## WMoS4, sheet, -1% uniaxial strain in its plane, at right angles to a shortest lattice vector
DFT (PBE) results
harmonic average of the effective mass of holes over crystal directions: 0.507 m₀

## In$_4$Ga$_3$P$_6$As in R3m, rhombohedral
LAK results
harmonic average of the effective mass of holes over crystal directions: 0.306 m₀

## CaAl2ZrO6 in R32, at 3 GPa
DFT (PBEsol) results
harmonic average of the effective mass of holes over crystal directions: 0.962 m₀

## PbZnSSe in P3m1, trigonal, uniaxial strain ∥ [1$\bar{1}$00]: +1.5%
r2SCAN+D3(BJ) results
harmonic average of the effective mass of holes over crystal directions: 0.334 m₀